{"compound": "WMoRu5Ir", "space_group": "#38", "system": "applied [100]–[001] shear of +2.4%", "method": "DFT-r2SCAN", "N(E) within ~0.2 eV of E_F [states/eV per atom]": 0.806, "elastic strain energy [meV atom⁻¹]": 4.823, "shearing stress [GPa]": 4.503}
{"compound": "B19 TiPd", "system": "[010] axis strained by +4.5%, remaining dimensions unchanged", "method": "DFT-PBE", "N(E) within ~0.2 eV of E_F [states/eV per atom]": 1.433, "mean magnitude of the group velocity on the Fermi surface [10⁵ m/s]": 2.503, "elastic strain energy [meV atom⁻¹]": 21.93, "applied uniaxial stress (σ > 0 for tension) [GPa]": 9.025}
{"compound": "ZnSiN2", "space_group": "#187", "method": "LDA (VWN)", "N(E) within ~0.2 eV of E_F [states/eV per atom]": 0.272, "mean magnitude of the group velocity on the Fermi surface [10⁵ m/s]": 5.148}
{"compound": "Fe3Co2Pt", "space_group": "P2/m", "method": "revTPSS", "N(E) within ~0.2 eV of E_F [states/eV per atom]": 0.658, "spin polarization P close to the Fermi level [%]": -50.72, "largest local magnetic moment (spin contribution) [Bohr magnetons]": 2.793}
{"compound": "Zn6AlSb", "space_group": "R-3m", "method": "DFT-PBE", "N(E) within ~0.2 eV of E_F [states/eV per atom]": 0.349}
{"compound": "HfZrN2", "space_group": "#12", "system": "-1.2% [010] uniaxial strain", "method": "DFT (LDA)", "N(E) within ~0.2 eV of E_F [states/eV per atom]": 0.304}
{"compound": "Nb2VRe", "space_group": "#10", "method": "DFT-r2SCAN", "N(E) within ~0.2 eV of E_F [states/eV per atom]": 0.741, "mean magnitude of the group velocity on the Fermi surface [10⁵ m/s]": 5.140}
{"compound": "WMoSi4", "space_group": "#65", "system": "biaxially strained by +3% in the (100) plane, cell otherwise fixed", "method": "rSCAN", "remark": "doubtful", "N(E) within ~0.2 eV of E_F [states/eV per atom]": 0.075}